Computed values

LAK on r2SCAN geometries run on InGaZnO4 in the amorphous state, O atom (neighbours Zn at 1.97 Å (which has 3 O), Ga at 1.98 Å (5 O), Ga at 2.02 Å (5 O), In at 2.07 Å (5 O); 2.6 Å from the defect) at an O vacancy (charge +1; the missing O was bonded to 3 In and 1 Zn; nearest metals Zn at 1.8 Å, In at 2.2 Å, In at 2.4 Å, In at 2.5 Å and Zn at 3.0 Å) (remark: a learned potential made the glass; this form is never the stable one in HSE06) finished: integrated s spin density within the atom's PAW sphere = 0.005 electrons, n_p↑ − n_p↓ within the atomic PAW sphere = 0.042 electrons